DFT results

When the complex formed by O-site C and Hf-site Sc in HfZrO4 (Pc) (polar orthorhombic phase, Hf and Zr in alternate (001) planes, charge 0, spin 1/2, on the O site with 2 Hf and 1 Zr at a mean 2.11 Å, about C1 symmetry, nucleus: Zr with 6 O at 2.04 to 2.34 Å and 1 C at 2.36 Å, 2.36 Å from the atom with the most spin) is calculated with hybrid DFT (HSE06) (remark: this charge is never the stable one), the net f spin on the atom (in its PAW sphere) is 0.001 electrons.